According to r²SCAN+rVV10, Tl2Nb3Br9 [C2/m] (at 600 K) has a lattice thermal conductivity of 0.26 W/(m K), an isotopically pure lattice thermal conductivity of 0.26 W/(m K), a lattice thermal conductivity in 100 nm grains of 0.24 W/(m K), a lattice thermal diffusivity of 0.18 mm²/s, an isochoric heat capacity of 1.43 MJ/(m³ K) and a heat capacity weighted anharmonic linewidth percent of frequency of 7.0.
According to r²SCAN+rVV10, ordered In₀.₅Al₀.₅Sb [R3m] has an isochoric specific heat at 298 K of 0.244 J/(g K).